When S2 Se2 Sn1 Ti1 (space group Cm, #8) (uniaxial ε_[100] = -3.6%, ε⊥ = 0) is calculated with GGA-PBE, the theoretical bandgap is 0.00 eV. When the iridium ruthenium silicide IrRuSi2 (space group Pmn2_1, #31) (constrained to the IrNiSi2 lattice) is calculated with DFT-LDA, the theoretical bandgap is 0.00 eV.